Calculated properties

A surface Ta atom (bonded to 2 H and 10 Ta, and to Si of the adsorbate; 0.2 Å above the adsorbate-free surface's top heavy atom) beside the adsorbed product of the step SiH4 → SiH3* + H* on bare Ta(110) (coverage 0.81 per nm²) was studied in r2SCAN ΔSCF on r2SCAN+rVV10 geometries (remark: its lab check passed, but had no case like this; the product may have lower forms), where its Ta 4f7/2 core-level binding energy relative to E_F (calibrated against one experimental peak) equals 22.17 eV, its Ta 4f7/2 CLS relative to the substrate component equals 0.60 eV, its Ta 4f7/2 XPS shift due to initial-state effects, measured from the substrate's own peak equals 0.61 eV and its ΔBE_final(Ta 4f7/2) vs. substrate peak equals -0.01 eV.
Within r2SCAN ΔSCF on r2SCAN+rVV10 geometries, a surface Ta atom (bonded to 5 N, and to C of the adsorbate; 2.6 Å below the adsorbate-free surface's top heavy atom) beside reacted CF2 (split into C (on N and Ta) and 2 × F (on Ta)) on clean cubic TaN(100) in a distorted geometry (surface concentration Γ = 0.65 nm⁻²) (remark: its lab check passed, but had no case like this; the thin slab distorts; the surface is metastable, as it has a lower form; the slab is probably too thin, so it may be 0.4 eV off; its calibration, in a metal, may not carry over; other products may be lower) is found to have a Ta 4f7/2 core-level binding energy relative to E_F (calibrated against one experimental peak) of 23.42 eV.